Calculated properties

As_Si at the (113) twin boundary in C54 TiSi2, one solute atom per 0.72 nm², with a the shortest axis and c the longest
functional: RPBE
remark: not checked against measurements
ΔE_seg for the lowest-energy segregation site, bulk TiSi2 substitutional reference (negative = attractive): -0.21 eV